First-principles data

MnTiPb2O6 [P4/mmm, #123], uniaxial [110] strain of -2.4% by LDA => atomic volume 11.2 A^3/atom
BiTi8O7 [Cmmm, #65], +2.4% biaxial strain parallel to (001), zero out-of-plane strain by MACE-MPA-0 (machine-learned potential) => E_strained − E_unstrained 9.507 meV/atom, mean in-plane stress σ∥ (positive = tensile) 4.743 GPa
GaTe, two-dimensional (2D) nanosheet by WC => calculated minimum direct band gap 1.634 eV
MoWN2 [P3m1, #156], +3% biaxial strain parallel to (0001), zero out-of-plane strain by rSCAN => electronic DOS in a window of about ±0.4 eV centered on the Fermi energy 0.403 states/eV per atom
Cr2CaF10 [C2, #5] by PBE+U => net magnetization 0.00 μB per atom
Al4Cu [Ccce, #68] by PBEsol (remark: without LO-TO splitting) => ω_max(Γ) 339 1/cm
ZrNbCN [R3m] by PBE => electronic DOS in a window of about ±0.2 eV centered on the Fermi energy 0.328 states/eV per atom, average Fermi velocity 6.732 10⁵ m/s
SiGe [Imm2], on the lattice of SiSn by PBE => mean nearest-neighbour (NN) spacing 2.575 Å, mean bond length between the Ge site and its 4 nearest neighbours 2.651 Å
LiAg2P [Fm-3m] by SevenNet-l3i5 (machine-learned potential) => C11 72.90 GPa, C12 74.92 GPa, C44 19.79 GPa
GeS, two-dimensional (2D) nanosheet, isotropic in-plane strain of -2.4% by LDA => ionization energy 5.46 eV
HgTi3 [Pm-3m, #221] by PBE => C44 60.41 GPa, polycrystalline Poisson's ratio ν (Hill average) 0.316, polycrystalline P-wave velocity 4.736 km s⁻¹, transverse acoustic velocity vT in polycrystalline form 2.459 km s⁻¹, θD from elastic constants 314.0 K
Co7Mn [P4/mmm, #123] by vdW-DF-C09 => net magnetization 1.25 μB per atom